Calculated properties

Compound, Case, Method, Remark, Result
"TiO2 (rutile phase, 8-f.u. supercell, 1 Ti replaced with Ge)", "single-domain C2/m phase at 0 K, (001) thin film with +2% in-plane biaxial strain, axes as in undistorted rutile, a ≤ b, strain held fixed", LDA, the same calculation in r2SCAN+rVV10 missed its lab check; functionals disagree on whether it's polar; undoped rutile TiO2 comes out much too soft, average static dielectric constant 220; total (electronic + ionic) out-of-plane dielectric constant 205; static κ along the a axis 228; static permittivity in the b direction 228; static dielectric tensor component εcc 205
heavily Zr-doped In2O3 (Ia-3) with 3.12% substitution on the In sublattice (9.5×10²⁰ cm⁻³), "ordered array of neutral impurities, 6 nearest-neighbor O, pure host's r2SCAN lattice, local symmetry 2, spin-orbit coupling neglected", r²SCAN, "not checked against measurements; another form is close in energy, and other methods may prefer it", "mean height above the valence-band top of the Zr d level resonant with the conduction band 5.19 eV; Zr d-band minimum in the conduction band (relative to EV) 4.63 eV; top of the Zr d states in the conduction band, measured from the valence band maximum 5.63 eV; occupied fraction of the conduction-band zirconium d level 0.0 %; Zr contribution to the Zr d-derived level in the conduction band 45 %"